First-principles data

With DFT-r2SCAN, we obtain for NaTmO2 (space group #15) a theoretical density of 7.21 g/cc and an energy above the lowest-energy combination of other phases of -136 meV per atom. With DFT-r2SCAN, we obtain for NbNi2Be3 (space group #191) a theoretical density of 6.27 g/cc, an energy above the lowest-energy combination of other phases of 37 meV per atom, an atomization energy per atom of 4.90 eV atom⁻¹ and a density of states at the Fermi level of 0.38 per eV per atom. With DFT-r2SCAN, we obtain for CaCu3Pt4O12 (space group #204) a theoretical density of 9.46 g/cc. With r2SCAN+rVV10, we obtain for thallium antimonide (space group #14) a theoretical density of 8.44 g/cc, an atomization energy per atom of 2.55 eV atom⁻¹ and a density of states at the Fermi level of 0.15 per eV per atom. With r2SCAN+U, we obtain for CsYFe2O8 (space group #164) a theoretical density of 3.29 g/cc and an energy above the lowest-energy combination of other phases of 297 meV per atom. With DFT-r2SCAN, we obtain for L21 Ni2TaAl a theoretical density of 10.34 g/cc, an atomization energy per atom of 5.69 eV atom⁻¹ and a density of states at the Fermi level of 0.51 per eV per atom. Calculations on Co2CrBr6 (space group #58) with r2SCAN+U+rVV10 yield a theoretical density of 4.84 g/cc and an energy above the lowest-energy combination of other phases of 65 meV per atom. With r2SCAN+rVV10, we obtain for KSbO2 (space group C2/c) a theoretical density of 4.43 g/cc, an energy above the lowest-energy combination of other phases of -34 meV per atom and an atomization energy per atom of 4.05 eV atom⁻¹. With r2SCAN+rVV10, we obtain for RbAu4In4 (space group #87) a theoretical density of 9.52 g/cc, an atomization energy per atom of 3.24 eV atom⁻¹ and a density of states at the Fermi level of 0.204 per eV per atom. With r2SCAN+rVV10, we obtain for CsK2Au3Bi2 (space group #12) a theoretical density of 7.47 g/cc, an energy above the lowest-energy combination of other phases of 35 meV per atom and an atomization energy per atom of 2.80 eV atom⁻¹. Calculations on NaRh2O3(OH) (space group #11) with DFT-r2SCAN yield a theoretical density of 6.10 g/cc, an energy above the lowest-energy combination of other phases of 25 meV per atom and an atomization energy per atom of 4.37 eV atom⁻¹. Calculations on BaIrSbF (space group P4/nmm) with DFT-r2SCAN yield a theoretical density of 8.63 g/cc, an energy above the lowest-energy combination of other phases of 21 meV per atom, an atomization energy per atom of 5.09 eV atom⁻¹ and a density of states at the Fermi level of 0.36 per eV per atom.